Task: estimate the B2GP-PLYP-D3(BJ)//ωB97X-D3(BJ) result for the gas-phase dissociative ionization e⁻ + MoO2Cl2(NMe3) → MoO2Cl2⁺ + NMe3 + 2 e⁻ (remark: not checked against measurements).
Answer: thermochemical threshold at 0 K 12.96 eV

Q: What does B2GP-PLYP-D3(BJ)//ωB97X-D3(BJ) give for the gas-phase electron-impact dissociative ionization e + CClBr → CBr⁺ + Cl + 2e (remark: this method's mean absolute error is over its lab check's limit)?
A: The thermochemical threshold at 0 K is 12.01 eV.

Q: What does CCSD(T)//ωB97X-D3(BJ) give for the gas-phase dissociative ionization e⁻ + Ge(O)H2 → Ge(O)H + H⁺ + 2 e⁻ (remark: not checked against measurements)?
A: The thermochemical threshold at 0 K is 16.59 eV.

Task: estimate the r2SCAN-D4//ωB97X-D3(BJ) result for the gas-phase dissociative ionization e⁻ + SiMe3(NHSiMe3) → SiMe2(NHSiMe3)⁺ + CH3 + 2 e⁻ (remark: not checked against measurements).
Answer: thermochemical threshold at 0 K 9.11 eV

Q: What does ωB97M-V//ωB97X-D3(BJ) give for gas-phase negative ion formation via e⁻ + IrF4 → IrF3⁻ + F (remark: not checked against measurements; a ground state's spin is unsure)?
A: The thermochemical threshold at 0 K is 0.82 eV.

Task: estimate the B2GP-PLYP-D3(BJ)//ωB97X-D3(BJ) result for the gas-phase dissociative ionization e⁻ + PdOCl → PdO⁺ + Cl + 2 e⁻ (remark: not checked against measurements).
Answer: thermochemical threshold at 0 K 12.08 eV

Task: estimate the ωB97M-V//ωB97X-D3(BJ) result for the gas-phase dissociative ionization e⁻ + EtPO3H2 → CH3CH2P(O)OH + OH⁺ + 2 e⁻ (parent molecule: ethylphosphonic acid) (remark: not checked against measurements).
Answer: thermochemical threshold at 0 K 18.10 eV

Task: estimate the r2SCAN-D4//ωB97X-D3(BJ) result for the gas-phase dissociative ionization e⁻ + TMCTS → C3H13O4Si4⁺ (SMILES C[SiH]1O[SiH]O[SiH](C)O[SiH](C)O1) (rearranged) + CH3 + 2 e⁻ (parent molecule: 2,4,6,8-tetramethylcyclotetrasiloxane) (remark: not checked against measurements).
Answer: thermochemical threshold at 0 K 9.42 eV

Q: What does r2SCAN-D4//ωB97X-D3(BJ) give for the gas-phase reaction e + SnH(NH2) → NH2⁺ + SnH + 2e (remark: not checked against measurements)?
A: The thermochemical threshold at 0 K is 14.16 eV.

Q: What does r2SCAN-D4//ωB97X-D3(BJ) give for the gas-phase electron-impact dissociative ionization e + TaFCl4 → TaCl4⁺ + F + 2e (remark: not checked against measurements)?
A: The thermochemical threshold at 0 K is 12.53 eV.

Q: What does CCSD(T)//ωB97X-D3(BJ) give for the electron-induced dipolar dissociation of gaseous SiH2(NSi2H6) into H⁻ and SiH(NSi2H6)⁺ (remark: not checked against measurements)?
A: The thermochemical threshold at 0 K is 9.74 eV.

Task: estimate the PBE0-D3(BJ)//ωB97X-D3(BJ) result for the gas-phase dissociative ionization e⁻ + SnOF → SnO⁺ + F + 2 e⁻ (remark: not checked against measurements).
Answer: thermochemical threshold at 0 K 12.50 eV

Q: What does B2GP-PLYP-D3(BJ)//ωB97X-D3(BJ) give for the gas-phase dissociative electron attachment e⁻ + SiF3(acac) → SiF2(acac)⁻ + F (acac: acetylacetonato) (remark: not checked against measurements)?
A: The thermochemical threshold at 0 K is 4.61 eV.

Task: estimate the ωB97M-V//ωB97X-D3(BJ) result for the gas-phase dissociative ionization e⁻ + ReO3F → ReO3 + F⁺ + 2 e⁻ (remark: not checked against measurements).
Answer: thermochemical threshold at 0 K 22.78 eV

Task: estimate the r2SCAN-D4//ωB97X-D3(BJ) result for the gas-phase electron-impact dissociative ionization e + FSO3H → SO2(OH)⁺ + F + 2e (parent molecule: fluorosulfonic acid) (remark: not checked against measurements).
Answer: thermochemical threshold at 0 K 14.02 eV

Task: estimate the B2GP-PLYP-D3(BJ)//ωB97X-D3(BJ) result for the gas-phase dissociative ionization e⁻ + Ir(hfac)(C2H4)2 → Ir(C2H4)2⁺ + hfac + 2 e⁻ (hfac: hexafluoroacetylacetonato) (remark: not checked against measurements; a ground state's spin is unsure).
Answer: thermochemical threshold at 0 K 11.82 eV